1. BiBaAs2 [C2/m, monoclinic]: r²SCAN+rVV10 formation energy -0.71 eV/atom
2. AuCo14 [P42/mnm, tetragonal]: DFT-r2SCAN formation energy 0.15 eV/atom